Computed values

At the r²SCAN+rVV10 level, the (010) surface of Ba2YbInSe5 [Cmc21] (ending in Se over InSe) shows a surface energy per unit area of 0.5 J/m2. According to DFT (r2SCAN), a random alloy of SrHfₓZr₁₋ₓO₃ (x = 0.375) [I4/mcm] (remark: The cell didn't keep the structure that is given, since the atoms of one kind of site moved 0.36 Å together, so its values are those of a distorted form) has a mixing energy of -4.3 meV atom⁻¹, an Ω (regular solution model) of -0.091 eV per shared site, a crystallographic density D_x of 6.23 g/cm^3 and a unit-cell volume increase over the Vegard value of 0.0 %. At the r²SCAN with HSE06 band edges level, Ca1 N2 Si1 [Pbca] shows a p-type doping limit above the VBM of 0.67 eV and an n-type pinning energy below the conduction band minimum of 1.73 eV. At the r²SCAN+rVV10 level, the Cs1 Cu1 Se3 U1(100) surface [Cmcm] (Cs1 Cu1 Se3 U1-terminated, with Cs1 Cu1 Se3 U1 beneath) shows a surface energy per unit area of 0.7 J/m2. According to DFT (r2SCAN), the Ag2 In1 Mg1(111) surface [Fm-3m] (terminated by half a layer of Ag, with In beneath) has an electron work function of 4.1 eV. At the r²SCAN with HSE06 band edges level, the point defect Znᵢ in tetragonal ZrO₂ (growth conditions giving the lowest defect formation energy) (remark: further charges may be stable) shows a formation energy with the Fermi level at midgap of 2.01 eV. According to r²SCAN+rVV10, the (100) surface of SnSe5 [C2/m] (ending in 2 Se over SnSe) has a cleavage energy per unit area of 20.4 meV/Å^2 and a mean tensile surface stress (τ_11 + τ_22)/2 of 0.1 N/m. According to r²SCAN+rVV10 with HSE06 band edges, F on Bi's site in Ca5Bi3F [I4/mcm] (site 8h at 0.34 0.84 0, in the growth that favours it most) (remark: further charges may be stable) has a formation energy with the Fermi level at midgap of 1.28 eV. At the DFT (r2SCAN) level, the O6 Ru1 Sr3(10-11) surface [R-3] (SrO-terminated, with O beneath and, on the other side, O-terminated, with Sr beneath) shows a surface energy γ̄ (mean of top and bottom surfaces) of 0.84 J/m2 and a tensile surface stress averaged over both faces and all in-plane directions of -0.1 N/m. At the DFT (r2SCAN) level, the Gd2 O6 W1(120) surface [P2₁2₁2₁] (terminated by half a layer of O, with half a layer of O and O beneath, from the bulk band edges) shows an IP of 7.0 eV. According to r²SCAN with HSE06 band edges, the point defect K_Ba in tetragonal Ba₂MgSi₂O₇ (remark: further charges may be stable) has a (0/-1) charge transition level above the VBM of 1.56 eV and a (0/-1) charge transition level below the CBM of 4.71 eV. At the DFT (r2SCAN) level, the Nb1 O5 V1(102) surface [P4/nmm] (terminated by O (out of VO₃), with O, half a layer of O, Nb, VO₃, O, VO₂ (out of VO₃) and Nb beneath, from the bulk band edges) shows a conduction band minimum below the vacuum level of 6.8 eV. According to r²SCAN with HSE06 band edges, the point defect Mgᵢ in spinel Y₂MgS₄ (remark: further charges may be stable) has a (+2/+1) charge transition level above the VBM of 2.69 eV and a (+2/+1) charge transition level below the CBM of 0.09 eV. At the DFT (r2SCAN) level, the neutral point defect V_Zr in Ba4 O12 Ti1 Zr3 [I4mm] (Wyckoff position 4b (0, 0.5, 0.25), in the Zr-rich limit) shows a net magnetic moment change Δμ of 0.0 μ_B. According to r²SCAN+rVV10, the (110) surface of CsP7 [Pbcm] (ending in 2 Cs over P) has a surface relaxation Δz of the outer Cs atoms (relative to the slab center, outward positive) of -0.34 Å. According to r²SCAN+U, a random alloy of NiₓFe₁₋ₓCO₃ (x = 0.5) [R-3c] has a mixing energy of 2.1 meV atom⁻¹, an Ω (regular solution model) of 0.042 eV per shared site, a spin magnetisation per atom of 0.00 μ_B/atom, a crystallographic density D_x of 4.15 g/cm^3 and a unit-cell volume increase over the Vegard value of 0.0 %. At the r²SCAN+rVV10 with HSE06 band edges level, the point defect V_Se in Ag2 Ga1 In1 Se2 Te2 [C2] shows a number of singly occupied orbitals in the +2 charge state of 0.00, a number of singly occupied orbitals in the 0 charge state of 0.00 and a number of singly occupied orbitals in the -1 charge state of 1. At the DFT (r2SCAN) level, the stannite-type Cu₂FeSnSe₄(101) surface (Sn-terminated, with Se beneath, from the bulk band edges) shows a conduction band minimum below the vacuum level of 4.2 eV. At the DFT (r2SCAN) level, the (Al_Si–Al_Si) defect complex in 4H-SiC shows a relative energy of the most stable configuration found at 4.36 Å separation (q = -2, closest pair set to zero) of -0.19 eV. According to r²SCAN+rVV10 with HSE06 band edges, Se on Sb's site in ScSbSe3 [P21/m] (in the growth that favours it most) has a formation energy with the Fermi level at midgap of -0.31 eV. According to r²SCAN+U, a random alloy of YVₓMn₁₋ₓO₃ (x = 0.5) [Pnma] has an average V–O bond length of 2.01 Å and an average Mn–O bond length of 2.04 Å. At the DFT (r2SCAN) level, the Cu1 S4 Sb1 Sn1(011) surface [Imma] (terminated by half a layer of Sn, with Cu beneath) shows a surface relaxation Δz of the outer Sn atoms (relative to the slab center, outward positive) of -0.03 Å. At the DFT (r2SCAN) level, the CrB-type MnB(001) surface (MnB-terminated, with MnB beneath) shows a mean tensile surface stress (τ_11 + τ_22)/2 of 2.8 N/m. At the DFT (r2SCAN) level, the Rh3 Te2(100) surface [Cmcm] (Rh3 Te2-terminated, with Rh3 Te2 beneath) shows a mean tensile surface stress (τ_11 + τ_22)/2 of 0.5 N/m.